According to MACE-MPA-0 (machine-learned potential), monoclinic Ag2MnSiS3Se (Cm, #8) has a formation energy of -0.41 eV per atom.
At the optPBE-vdW level, orthorhombic TaVMo2 (Cmmm, #65) shows a formation energy of -0.09 eV per atom.